Computed values

Crystal; System; Method; Remark; Result
Al(CH3)3 adsorbed on CH3-precovered Ru(10-15) with 7.4 CH3 per nm²; lateral cell area: 1.35 nm²; rev-vdW-DF2; "a bond is so stretched that an adsorbate may be little more than its pieces; the layer rearranges into a higher form than its reference, and a lower one may exist; an adsorbed state may be short-lived"; "net charge of the adsorbed species by Bader analysis 0.54 e; work function shift upon adsorption -0.12 eV; highest adsorbate normal-mode frequency (harmonic approximation) 3043 1/cm"
adsorbed CoCl2 on Si-terminated CoSi2(111) carrying 6.3 pre-adsorbed I per nm²; lateral cell area: 1.12 nm²; rev-vdW-DF2; the layer rearranges into a lower form than its reference; "net charge of the adsorbed species by Bader analysis -1.14 e; work function shift upon adsorption -0.03 eV; highest adsorbate normal-mode frequency (harmonic approximation) 281 1/cm"
HNEtMe adsorbed on Si(111), with one H on each top Si atom; coverage 0.87 per nm², intact; r2SCAN+rVV10; -; "net charge of the adsorbed species by Bader partitioning 0.00 e; vacuum level shift ΔE_vac due to adsorption -0.33 eV"
NMe3 adsorbed on bare monoclinic ZrO2(-111); associative (non-dissociative) adsorption at 0.75 nm⁻²; r2SCAN+rVV10; -; "net charge of the adsorbed species by Bader partitioning 0.05 e; vacuum level shift ΔE_vac due to adsorption -0.68 eV"
CHOH on Hf/N-terminated HfN(100); -; rev-vdW-DF2; -; "net charge of the adsorbed species by Bader analysis -0.82 e; work function shift on adsorption at 1 adsorbate per 1.03 nm² -0.10 eV; highest adsorbate normal-mode frequency (harmonic approximation) 3611 1/cm"
NiI adsorbed on Al-terminated NiAl(100); -; rev-vdW-DF2; -; "net charge of the adsorbed species by Bader analysis -2.00 e; work function shift on adsorption at 1 adsorbate per 1.0 nm² 0.30 eV; highest adsorbate normal-mode frequency (harmonic approximation) 231 1/cm"
SiH2Cl2/IrSi(011) (b < a < c setting, Si-terminated) with 10.2 F/nm² preadsorbed; lateral cell area: 1.57 nm²; rev-vdW-DF2; "the surface itself rearranges; the layer rearranges into a lower form than its reference; an adsorbed state may be short-lived; it may split as it lands; the layer has a lower arrangement that the search missed; the search may have missed a lower arrangement of the layer; may include a further rebuilding of the surface"; "net charge of the adsorbed species by Bader analysis 0.18 e; work function shift upon adsorption -0.30 eV; highest adsorbate normal-mode frequency (harmonic approximation) 2284 1/cm"
MoO2Cl2 adsorbed on Mo(321) precovered with 7.2 CO per nm²; 1.11 nm² cell; rev-vdW-DF2; "the layer rearranges into a higher form than its reference, and a lower one may exist; it may split as it lands"; "net charge of the adsorbed species by Bader analysis -2.11 e; work function shift upon adsorption 0.19 eV; highest adsorbate normal-mode frequency (harmonic approximation) 506 1/cm"
SiHI2 adsorbed on Si-terminated tetragonal WSi2(112) precovered with 4.8 CH3 per nm²; lateral cell area: 1.24 nm²; rev-vdW-DF2; "the surface itself rearranges; the layer rearranges into a higher form than its reference, and a lower one may exist"; "net charge of the adsorbed species by Bader analysis -0.36 e; work function shift upon adsorption 0.56 eV; highest adsorbate normal-mode frequency (harmonic approximation) 2043 1/cm"
Pt(CH3)3Cp adsorbed on Si-terminated PtSi(011) (axes b < a < c) precovered with 15.8 Si per nm²; lateral cell area: 1.58 nm²; rev-vdW-DF2; the search may have missed a lower arrangement of the layer; "net charge of the adsorbed species by Bader analysis -0.03 e; work function shift upon adsorption -0.35 eV; highest adsorbate normal-mode frequency (harmonic approximation) 3158 1/cm"
Ru(dmbd)(CO)3 adsorbed on Al-terminated RuAl(100) precovered with 6.2 CH3 per nm²; 1.61 nm² cell, dmbd: 2,3-dimethylbutadiene; rev-vdW-DF2; -; "net charge of the adsorbed species by Bader analysis -0.09 e; work function shift upon adsorption -1.10 eV; highest adsorbate normal-mode frequency (harmonic approximation) 3114 1/cm"
CH4 on am-Ta2O5 with a surface OH concentration of 4.7×10¹⁴ cm⁻²; associative (non-dissociative) adsorption at 0.79 nm⁻²; r2SCAN+rVV10; "one small patch, and a learned potential made the glass; the surface is metastable, as it has a lower form"; "net charge of the adsorbed species by Bader partitioning 0.00 e; vacuum level shift ΔE_vac due to adsorption -0.01 eV"